Simulation summary

Task: estimate the PBE0-D3(BJ) result for the gas-phase reaction TeCl(OMe) → TeCl + OMe.
Answer: interatomic distance from tellurium to the oxygen atom of the leaving ligand in the reactant 1.933 Å, total Wiberg-Mayer bond index to the leaving ligand 0.85, relaxed force constant of the bond that breaks 341 N/m, net Bader charge on the leaving group in the reactant -0.53 e and vertical electronic dissociation energy (unrelaxed fragments) 248 kJ mol⁻¹

Q: What does PBE0-D3(BJ) give for the gas-phase reaction TeCl(OH) → TeCl + OH?
A: The interatomic distance from tellurium to the oxygen atom of the leaving ligand in the reactant is 1.942 Å, the total Wiberg-Mayer bond index to the leaving ligand is 0.86, the relaxed force constant of the bond that breaks is 348 N/m, the net Bader charge on the leaving group in the reactant is -0.53 e and the vertical electronic dissociation energy (unrelaxed fragments) is 294 kJ mol⁻¹.